Computed values

When Pb2HgCrO6 (P-1, no. 2) is calculated with r²SCAN+rVV10, the formation energy is -1.5 eV per atom.